Computed values

Q: What does PET-OMat-S+D3(BJ) (machine-learned potential) give for Ag2CO3 (P21/m) (+1.5% biaxial strain in the (010) plane)?
A: The strain energy per atom is 1.476 meV/atom and the mean in-plane stress σ_∥ (positive = tensile) is 1.262 GPa.